{"formula": "Si dangling bond (backed by three N) with added Cl near the interface of SiO2 on Si3N4", "case": "depth in a-Si₃N₄ = 6.8 Å, relative to interface 1", "xc": "HSE06", "remark": "one site in one model; shallow levels aren't counted; a lower structure may be missing; the passivant doesn't stay bonded at the defect; the defect moves or rebonds away from this site", "equilibrium trap charge state with EF at Ev of a-Si₃N₄ [e]": 2, "equilibrium charge state at EF = EC in a-Si₃N₄ [e]": 0.00}